Simulation summary

Q: What does r2SCAN+rVV10 give for the ligand transfer F* + Ga(CH3)3 → CH3* + GaF(CH3)2, which hands CH3 to a top Hf atom (originally bonded to 6 F) on (100)-oriented HfF₄ surface (surface unit cell of 1.52 nm²)?
A: The r(C-Hf) at the TS, bond formed is 2.24 angstrom, the r(Ga-F) at the TS, bond formed is 1.94 angstrom, the Ga-C separation at the saddle point (bond broken in the reaction) is 2.79 angstrom, the F-Hf separation at the saddle point (bond broken in the reaction) is 2.07 angstrom and the lower bound on the magnitude of the transition-state imaginary frequency is 34 cm^-1.